{"formula": "Y6CN2O3", "sg": "C2/m, monoclinic", "xc": "BEEF-vdW", "formation enthalpy [eV per atom]": -2.2}